{"formula": "Ca4Zn", "sg": "I4/m", "case": "on the lattice of Sr4Zn", "xc": "PET-OMAD-S (machine-learned potential)", "remark": "without LO-TO splitting", "highest optical phonon frequency at Γ [cm⁻¹]": 118}